Compound  Symmetry  Case  Method  Remark  Result
tetragonal Pt2AgGa  P4/mmm  -  r2SCAN+SOC  -  density of states within about 0.4 eV of the Fermi energy 0.246 states/eV per atom
cubic CaLaPt4  F-43m  -  r2SCAN meta-GGA  -  cell parameter a 7.741 Å
cubic YbIr2  Fd-3m  calcium atom occupying an ytterbium lattice site (CaYb), 1 in 8  r2SCAN meta-GGA  -  density of states within about 0.4 eV of the Fermi energy 0.796 states/eV per atom
Si55PC8  Cm  -  GFN1-xTB (tight binding)  -  density of states within about 0.4 eV of the Fermi energy 0.194 states/eV per atom
tetragonal CaY2As2  P4/mbm  -  PET-OMAD-S (machine-learned potential)  -  GH 50.22 GPa; Hill-averaged Young's modulus 121.7 GPa; second-order elastic constant C11 136.1 GPa; second-order elastic constant C12 35.07 GPa; second-order elastic constant C13 37.39 GPa; second-order elastic constant C33 142.9 GPa
La2Ni2GeSi  P-6m2  -  MACE-MPA-0 (machine-learned potential)  -  volume per atom 21.2 Å³/atom
rhombohedral Ba3W2O9  R-3c  rubidium atom occupying a barium lattice site (RbBa), 1 in 6  WC  -  total spin magnetic moment of the cell 1 Bohr magnetons; maximum site-projected spin moment 0.603 Bohr magnetons
monoclinic Sn2GeSi  Cm  neutral tin monovacancy (VSn) (next to 3 Ge and 1 Sn), 24-atom cell  DFT (PBEsol)  -  density of states within about 0.4 eV of the Fermi energy 0.212 states/eV per atom
tetragonal La4AgAl  P4/mmm  neutral aluminum-on-lanthanum antisite defect (AlLa) (next to 4 Ag, 1 Al and 9 La), 24-atom cell, from the pure elements  PET-OMat-S (machine-learned potential)  -  E_form 0.04 eV
rhombohedral Pd2Te3  R-3m  -  mBEEF  -  density of states within about 0.4 eV of the Fermi energy 0.541 states/eV per atom
trigonal YZr3Al8  P3m1  titanium atom occupying a zirconium lattice site (TiZr) (next to 12 Al, 3 Y and 1 Zr), 11.1% Ti  rev-vdW-DF2  -  density of states within about 0.4 eV of the Fermi energy 0.435 states/eV per atom
berndtite (SnS2)  P-3m1  gold atom occupying a tin lattice site (AuSn), 1 in 9  OFR2  doubtful  total spin magnetic moment of the cell 0.333 Bohr magnetons; maximum site-projected spin moment 0.074 Bohr magnetons